Computed values

HSE06 on r2SCAN geometries predicts that a Ga atom (bonded to 4 O at 1.84 to 1.87 Å) in amorphous InGaZnO4 generated with a cooling rate of 3 K/ps (defect-free, quenched sample 2) (remark: such values missed their lab check; a learned potential made the glass) has a quadrupole coupling C_Q of ⁷¹Ga of 10.6 MHz.